| formula | case | functional | remark | ⁶⁷Zn quadrupole coupling constant (C_Q) [MHz] |
|---|---|---|---|---|
| a-GaZnO (Ga:Zn = 1:5) | Zn atom (bonded to 5 O; to 4 O without the defect; 2.56 Å from the defect) at an O vacancy holding two H (charge +2; as one H on metal and a hydroxyl; the missing O was bonded to 4 Zn; nearest metals Zn at 1.9 Å, Zn at 2.0 Å, Zn at 2.4 Å, Zn at 2.7 Å and Zn at 3.5 Å) | LAK on r2SCAN geometries | such values missed their lab check; a learned potential made the glass | -24.1 |
| a-InZnO (In:Zn = 1:3) | Zn atom (bonded to 4 O; 3.08 Å from the defect) at an O vacancy holding one H (charge -1; as H on metal; the missing O was bonded to 1 In and 3 Zn; nearest metals Zn at 1.3 Å, In at 2.0 Å, Zn at 2.1 Å, Zn at 2.3 Å and Zn at 3.1 Å) | HSE06 on r2SCAN geometries | such values missed their lab check; a learned potential made the glass; it may ionize in a larger cell; metals trap two of the electrons, and in HSE06 such forms are almost never as stable as charge +1 | 15.2 |